DFT results

| Compound | Space group | System | Theory | Average nearest-neighbor distance ⟨d_NN⟩ [Å] | z_max − z_min of the slab's atomic positions [Å] | Minimum nearest-neighbour distance [Å] |
|---|---|---|---|---|---|---|
| NaRhF6 | Fm-3m | (001) surface, 8.3 Å thin film | r2SCAN | 1.908 | 8.013 | 1.812 |
| Rh3PtAl4 | P4/mmm | (110) surface, 6.2 Å thin film | r2SCAN | 2.563 | 4.449 | 2.501 |